First-principles data

With MACE-MPA-0 (machine-learned potential), we obtain for the Ni-Au-Cu compound Ni2AuCu [P4mm, no. 99] a ΔH_f of 0.07 eV per atom. Calculations on the Hf-Zr-Re compound Hf3ZrRe8 [P3m1, no. 156] with PBEsol yield a ΔH_f of -0.37 eV per atom.